Formula & System & Theory & Remark & Result \\
\hline
thermal ALD of RuAl on Al/Ru-terminated RuAl(110) from Ru(C6H6)(chd), then Al(C2H5)3 & doses: 10 Pa for 2 s then 100 Pa for 10 s, with 5 s purges, chd: 1,3-cyclohexadiene & a mean-field microkinetic model on r2SCAN+rVV10//rev-vdW-DF2 (worse than guessing on published processes) & this model missed its lab check; the model has no sink for the precursor's carbon, so any that stays limits growth; the slab's lower magnetic state isn't used; no growth of RuAl, with solid Al4C3 favoured; that may be false, as this functional puts deposition too far uphill; not yet steady & net Al deposition per ALD cycle at 100 °C 0.015 atoms/nm²; net Ru deposition per ALD cycle at 100 °C 0.00 atoms/nm² \\
thermal ALD of Ni2Al3 on Al-terminated Ni2Al3(10-11) from Ni(CH2CHCH2)Cp, then Al(CH3)3 & doses: 10 Pa for 2 s then 100 Pa for 10 s, with 5 s purges & a mean-field microkinetic model on rev-vdW-DF2 (worse than guessing on published processes) & this model missed its lab check; growth from the precursor alone may be false; the model has no sink for the precursor's carbon, so any that stays limits growth; no growth of Ni2Al3, with solid C favoured; that may be false, as this functional puts deposition too far uphill; not yet steady & net Al deposition per ALD cycle at 300 °C 0.026 atoms/nm²; net Ni deposition per ALD cycle at 300 °C 0.00 atoms/nm² \\
thermal ALD growth of IrAl (Ir(acac)3 → AlCl3 → H2) on IrAl(110) with Al/Ir termination & doses: 10 Pa for 2 s then 100 Pa for 10 s then 100 Pa for 10 s, with 5 s purges, acac: acetylacetonate & a mean-field microkinetic model on r2SCAN+rVV10//rev-vdW-DF2 (worse than guessing on published processes) & this model missed its lab check; the model has no sink for the precursor's carbon, so any that stays limits growth; no growth of IrAl; that may be false, as this functional puts deposition too far uphill & net Al deposition per ALD cycle at 300 °C 0.016 atoms/nm²; net Ir deposition per ALD cycle at 300 °C 0.016 atoms/nm²; net Al deposition per ALD cycle at 400 °C 0.015 atoms/nm²; net Ir deposition per ALD cycle at 400 °C 0.015 atoms/nm² \\
thermal ALD of CuAl2 on Al/Cu-terminated θ-CuAl2(101) from Cu(hfac)(cod), then Al(N(CH3)2)3, then H2 & doses: 10 Pa for 2 s then 100 Pa for 10 s then 100 Pa for 10 s, with 5 s purges, cod: 1,5-cyclooctadiene, hfac: hexafluoroacetylacetonate & a mean-field microkinetic model on optB88-vdW//rev-vdW-DF2 (worse than guessing on published processes) & this model missed its lab check; the precursor already loosens a ligand as it lands; the model has no sink for the precursor's carbon, so any that stays limits growth; saturation is unsure, as dense layers rebuild the surface; no growth of CuAl2, with solid C favoured; that may be false, as this functional puts deposition too far uphill; the co-reactant alone keeps depositing its own metal; not yet steady & net Al deposition per ALD cycle at 300 °C 0.26 atoms/nm²; net Cu deposition per ALD cycle at 300 °C 0.0063 atoms/nm² \\